| crystal | symmetry | functional | result |
|---|---|---|---|
| monoclinic Ba2O8Si3 | P2_1 | r²SCAN | rms displacement along one axis at 298 K (Ba) 0.094 Å; rms displacement along one axis at 298 K (Si) 0.080 Å; rms displacement along one axis at 298 K (O) 0.109 Å |
| tetragonal Si3Y | I4/mmm | r²SCAN | rms displacement along one axis at 298 K (Y) 0.082 Å; rms displacement along one axis at 298 K (Si) 0.087 Å |
| hexagonal CrGe3La | P6_3/mmc | r²SCAN | rms displacement along one axis at 298 K (La) 0.084 Å; rms displacement along one axis at 298 K (Cr) 0.080 Å; rms displacement along one axis at 298 K (Ge) 0.082 Å |
| monoclinic NiPt2Se6 | C2/m | r2SCAN+rVV10 | rms displacement along one axis at 298 K (Ni) 0.086 Å; rms displacement along one axis at 298 K (Pt) 0.080 Å; rms displacement along one axis at 298 K (Se) 0.091 Å |
| cubic Co7Ge6Ti4 | Im-3m | r²SCAN | rms displacement along one axis at 298 K (Ti) 0.082 Å; rms displacement along one axis at 298 K (Co) 0.066 Å; rms displacement along one axis at 298 K (Ge) 0.066 Å |
| monoclinic B4CuO10Y2 | P2_1/c | r²SCAN | rms displacement along one axis at 298 K (Y) 0.059 Å; rms displacement along one axis at 298 K (Cu) 0.067 Å; rms displacement along one axis at 298 K (B) 0.060 Å; rms displacement along one axis at 298 K (O) 0.066 Å |
| LaCuSe2 | P2/m | r2SCAN+rVV10 | rms displacement along one axis at 298 K (La) 0.095 Å; rms displacement along one axis at 298 K (Cu) 0.128 Å; rms displacement along one axis at 298 K (Se) 0.099 Å |
| Ba5TeSe4 | Immm | r2SCAN+rVV10 | rms displacement along one axis at 298 K (Ba) 0.106 Å; rms displacement along one axis at 298 K (Te) 0.105 Å; rms displacement along one axis at 298 K (Se) 0.109 Å |
| triclinic La5Mo2O12 | P1 | r2SCAN+U | rms displacement along one axis at 298 K (La) 0.070 Å; rms displacement along one axis at 298 K (Mo) 0.067 Å; rms displacement along one axis at 298 K (O) 0.085 Å |
| O3-CrNaO2 | R-3m | r2SCAN+U | rms displacement along one axis at 298 K (Na) 0.085 Å; rms displacement along one axis at 298 K (Cr) 0.055 Å; rms displacement along one axis at 298 K (O) 0.065 Å |
| cubic Co2Te4Zn | Fd-3m | r²SCAN | rms displacement along one axis at 298 K (Zn) 0.099 Å; rms displacement along one axis at 298 K (Co) 0.075 Å; rms displacement along one axis at 298 K (Te) 0.079 Å |
| cristobalite-type BO4P | I-4 | r²SCAN | rms displacement along one axis at 298 K (B) 0.069 Å; rms displacement along one axis at 298 K (P) 0.060 Å; rms displacement along one axis at 298 K (O) 0.079 Å |
| triclinic C8H8N2Na2O14U | P-1 | r2SCAN+U | rms displacement along one axis at 298 K (Na) 0.148 Å; rms displacement along one axis at 298 K (U) 0.100 Å; rms displacement along one axis at 298 K (C) 0.111 Å; rms displacement along one axis at 298 K (O) 0.148 Å; rms displacement along one axis at 298 K (N) 0.109 Å; rms displacement along one axis at 298 K (H) 0.210 Å |
| α-O4TeV | - | r2SCAN+U | rms displacement along one axis at 298 K (V) 0.072 Å; rms displacement along one axis at 298 K (Te) 0.073 Å; rms displacement along one axis at 298 K (O) 0.091 Å |
| triclinic Bi2FeO8Pd3 | P-1 | r2SCAN+U | rms displacement along one axis at 298 K (Bi) 0.082 Å; rms displacement along one axis at 298 K (Fe) 0.075 Å; rms displacement along one axis at 298 K (Pd) 0.064 Å; rms displacement along one axis at 298 K (O) 0.079 Å |
| Sr2TeF2 | I4/mmm | r²SCAN | rms displacement along one axis at 298 K (Sr) 0.097 Å; rms displacement along one axis at 298 K (Te) 0.104 Å; rms displacement along one axis at 298 K (F) 0.105 Å |
| trigonal CrO6ScTe | P-31c | r2SCAN+U | rms displacement along one axis at 298 K (Sc) 0.064 Å; rms displacement along one axis at 298 K (Cr) 0.056 Å; rms displacement along one axis at 298 K (Te) 0.050 Å; rms displacement along one axis at 298 K (O) 0.069 Å |
| MgCr2Se4 | Fd-3m | r²SCAN | rms displacement along one axis at 298 K (Mg) 0.099 Å; rms displacement along one axis at 298 K (Cr) 0.084 Å; rms displacement along one axis at 298 K (Se) 0.088 Å |
| Sr3Al2Si2 | Immm | r²SCAN | rms displacement along one axis at 298 K (Sr) 0.101 Å; rms displacement along one axis at 298 K (Al) 0.097 Å; rms displacement along one axis at 298 K (Si) 0.098 Å |
| orthorhombic HgP2 | Pna2_1 | r²SCAN | rms displacement along one axis at 298 K (Hg) 0.130 Å; rms displacement along one axis at 298 K (P) 0.093 Å |
| CdAlAsSe | R3m | r2SCAN+rVV10 | rms displacement along one axis at 298 K (Cd) 0.133 Å; rms displacement along one axis at 298 K (Al) 0.100 Å; rms displacement along one axis at 298 K (As) 0.096 Å; rms displacement along one axis at 298 K (Se) 0.113 Å |
| Li2BeSiS4 | I-4 | r²SCAN | rms displacement along one axis at 298 K (Li) 0.137 Å; rms displacement along one axis at 298 K (Be) 0.102 Å; rms displacement along one axis at 298 K (Si) 0.085 Å; rms displacement along one axis at 298 K (S) 0.097 Å |
| orthorhombic BaF4Ni | Cmc2_1 | r2SCAN+U | rms displacement along one axis at 298 K (Ba) 0.112 Å; rms displacement along one axis at 298 K (Ni) 0.083 Å; rms displacement along one axis at 298 K (F) 0.120 Å |
| ullmannite-type BiIrTe | - | r²SCAN | rms displacement along one axis at 298 K (Bi) 0.064 Å; rms displacement along one axis at 298 K (Ir) 0.059 Å; rms displacement along one axis at 298 K (Te) 0.063 Å |
| orthorhombic PV2 | Pnma | r²SCAN | rms displacement along one axis at 298 K (V) 0.064 Å; rms displacement along one axis at 298 K (P) 0.062 Å |
| hexagonal Ag5F12Mg3 | P-62m | r²SCAN | rms displacement along one axis at 298 K (Ag) 0.149 Å; rms displacement along one axis at 298 K (Mg) 0.102 Å; rms displacement along one axis at 298 K (F) 0.123 Å |
| tetragonal Cu2O4Zn | I4_1/amd | r²SCAN | rms displacement along one axis at 298 K (Cu) 0.076 Å; rms displacement along one axis at 298 K (Zn) 0.087 Å; rms displacement along one axis at 298 K (O) 0.088 Å |
| monoclinic DyNaNiO6W | P2_1 | r2SCAN+U | rms displacement along one axis at 298 K (Na) 0.111 Å; rms displacement along one axis at 298 K (Dy) 0.066 Å; rms displacement along one axis at 298 K (Ni) 0.065 Å; rms displacement along one axis at 298 K (W) 0.056 Å; rms displacement along one axis at 298 K (O) 0.079 Å |
| tetragonal Ag2AlGaO4 | I-4 | r²SCAN | rms displacement along one axis at 298 K (Ag) 0.149 Å; rms displacement along one axis at 298 K (Ga) 0.089 Å; rms displacement along one axis at 298 K (Al) 0.087 Å; rms displacement along one axis at 298 K (O) 0.106 Å |
| rhombohedral Cu3S3TeV | R3m | r²SCAN | rms displacement along one axis at 298 K (Cu) 0.111 Å; rms displacement along one axis at 298 K (V) 0.079 Å; rms displacement along one axis at 298 K (Te) 0.096 Å; rms displacement along one axis at 298 K (S) 0.095 Å |
| Be2C | Fm-3m | r²SCAN | rms displacement along one axis at 298 K (Be) 0.066 Å; rms displacement along one axis at 298 K (C) 0.053 Å |
| trigonal Ba2Sb2Sr | P-3m1 | r2SCAN+rVV10 | rms displacement along one axis at 298 K (Ba) 0.131 Å; rms displacement along one axis at 298 K (Sr) 0.151 Å; rms displacement along one axis at 298 K (Sb) 0.122 Å |